In-Ga-Zn oxide (amorphous, 3:2:1 metal atomic ratio), Zn atom (bonded to 4 O; 3.53 Å from the defect) at an O vacancy (charge 0; the missing O was bonded to 3 In; nearest metals In at 1.7 Å, In at 2.0 Å, In at 2.3 Å, Ga at 3.0 Å and Ga at 3.5 Å) by HSE06 on r2SCAN geometries (remark: such values missed their lab check; a learned potential made the glass; the sign means little, as η is near 1) -> ⁶⁷Zn quadrupole coupling C_Q (eQV_zz/h) -7.5 MHz